DFT results

PET-MAD-S 1.6 (machine-learned potential) run on rhombohedral indium iridium fluoride InIrF6 (R-3) finished: bulk modulus = 45 GPa
HSE06+D3(BJ) run on gray As (R-3m), +1% uniaxial strain along [1-100] finished: energy relative to the unstrained structure = 0.496 meV/atom, uniaxial stress (tension positive) = 0.761 GPa
vdW-DF-cx run on cubic barium iron lead oxide Ba2FePbO6 (Fm-3m) (remark: not the ground state) finished: net magnetic moment μ = 0.34 μB/atom
WC run on orthorhombic RbGeCl3 (Pmn2_1) finished: hole effective mass mh* harmonically averaged over directions = 1.705 mₑ
PET-MAD-S 1.6+D3(BJ) (machine-learned potential) run on TiNAt (Pmmn) finished: enthalpy of formation = -1.35 eV per atom
G0W0+BSE run on trigonal InPbIO6 (P312) finished: binding energy E_bind of the lowest momentum-direct exciton = 0.566 eV, first bright exciton energy EX = 3.988 eV, n_BSE(589 nm) = 2.048
GGA-PBEsol run on monoclinic WNi5PtCu5 intermetallic (Cm), 2.5 GPa finished: calculated band-gap energy = 0.00 eV
PET-MAD-S 1.6 (machine-learned potential) run on orthorhombic zirconium nickel oxide Zr3NiO (Cmcm), biaxially strained by -2% in the (001) plane finished: energy relative to the unstrained structure = 10.89 meV/atom, average in-plane stress (σxx + σyy)/2 (tensile > 0) = -5.535 GPa